Calculated properties

Task: estimate the r²SCAN result for O vacancy in the vicinity of the a-In₃GaZn₂O₈/a-HfO₂ interface (2.9 angstroms inside the In₃GaZn₂O₈ (amorphous) from interface 1) (remark: one site in one model; one charge is only metastable; the glass itself may hold the carrier; includes a wider rearrangement of the stack; a lower structure may be missing; the same calculation in HSE06 missed its lab check).
Answer: ε(+2/0) − E_VBM, a-In₃GaZn₂O₈ 1.75 eV

Q: What does TASK give for Al on In's site with added H near the interface of amorphous Al2O3 on amorphous In3GaZn2O8 (6.6 Å into the amorphous In3GaZn2O8 from interface 1) (remark: one site in one model; one charge is only metastable; the glass itself may hold the carrier; includes a wider rearrangement of the stack; the same calculation in HSE06 missed its lab check)?
A: The ε(+3/+1) − E_VBM, a-In₃GaZn₂O₈ is -0.62 eV.